At the HISS level, a C vacancy with added 4 H near the interface of SiO2 on the polar faces of 4H-SiC (3.8 Å into the 4H-SiC from interface 1, the Si face, (0001), of 4H-SiC against SiO2) (remark: one site in one model; one charge is only metastable; the same calculation in HSE06 missed its lab check) shows a (+1/0) charge transition level above the VBM of 4H-SiC of -0.11 eV.